{"compound": "reaction Sc(CH3)Cp2* → ScCp2* + CH3* on Al/Sc-terminated Al3Sc(111)", "method": "rev-vdW-DF2", "remark": "the barrier may be far too high, as the path may not begin at the reactant's lowest pose; the saddle is mainly another motion than the bond's breaking", "Sc-C separation at the saddle point for the dissociating bond [Å]": 2.58, "absolute value of the transition-state imaginary frequency, frozen slab [1/cm]": 39, "net Bader charge on the adsorbate in the activated complex [e]": -0.24, "zero-point energy contribution to the forward activation barrier [eV]": -0.03}